When TmTaO4 [P2/c] is calculated with r2SCAN, the splitting of the top two valence bands is 0.10 eV.

We ran r²SCAN+rVV10 on C12H22B12Cl12N4 [P-1, no. 2] and found that its splitting of the top two valence bands is 0.01 eV.

When PaSiO4F [C2/m, no. 12] is calculated with r2SCAN, the splitting of the top two valence bands is 0.11 eV.

When C16H10S2 [P-1, no. 2] is calculated with r²SCAN+rVV10, the splitting of the top two valence bands is 0.01 eV.

When Fr2TlYCl6 [Fm-3m, no. 225] is calculated with r²SCAN+rVV10, the splitting of the top two valence bands is 1.21 eV.

When RbGeIBr2 [P21/m] is calculated with r²SCAN+rVV10, the splitting of the top two valence bands is 0.00 eV.

When C16H11CdIN2O [P-1, no. 2] is calculated with r²SCAN+rVV10, the splitting of the top two valence bands is 0.03 eV.

We ran r2SCAN on CsNa2Cl3·2H2O [C2/c] and found that its splitting of the top two valence bands is 0.10 eV.

We ran r²SCAN+rVV10 on Cd3TeS2 [Fdd2] and found that its splitting of the top two valence bands is 0.00 eV.

We ran r2SCAN on Na3PbF7 [Cm, no. 8] and found that its splitting of the top two valence bands is 0.05 eV.

When Li3AcP2 [P-3m1, no. 164] is calculated with r2SCAN, the splitting of the top two valence bands is 0.00 eV.

When Cs3I2Cl [P-3m1, no. 164] is calculated with r²SCAN+rVV10, the splitting of the top two valence bands is 0.00 eV.

When C10H13NO2S [P-1] is calculated with r²SCAN+rVV10, the splitting of the top two valence bands is 0.19 eV.

We ran r2SCAN on MgZrN2 [R-3m] and found that its splitting of the top two valence bands is 0.00 eV.

We ran r2SCAN on NaPa(AsO4)2 [I-4m2, no. 119] and found that its splitting of the top two valence bands is 0.03 eV.

When NaCuSe [P4/nmm, no. 129] is calculated with r2SCAN, the splitting of the top two valence bands is 0.00 eV.

When Pb2PoI2 [R-3m] is calculated with r²SCAN+rVV10, the splitting of the top two valence bands is 0.40 eV.

When Rb2PbO2 [P-1, no. 2] is calculated with r²SCAN+rVV10, the splitting of the top two valence bands is 0.09 eV.

We ran r2SCAN on PbPa2O7 [R-3m, no. 166] and found that its splitting of the top two valence bands is 0.18 eV.

When Ho5O4(TeO3)2Cl3 [C2/m, no. 12] is calculated with r2SCAN, the splitting of the top two valence bands is 0.01 eV.

When Cs3(BF4)F2 [Cmc21, no. 36] is calculated with r2SCAN, the splitting of the top two valence bands is 0.00 eV.

When DySnF7 [P21, no. 4] is calculated with r2SCAN, the splitting of the top two valence bands is 0.00 eV.

We ran r²SCAN+rVV10 on Tl4SnS4 [P21/c, no. 14] and found that its splitting of the top two valence bands is 0.03 eV.

We ran r²SCAN+rVV10 on C14H9ClN4O2 [P21, no. 4] and found that its splitting of the top two valence bands is 0.21 eV.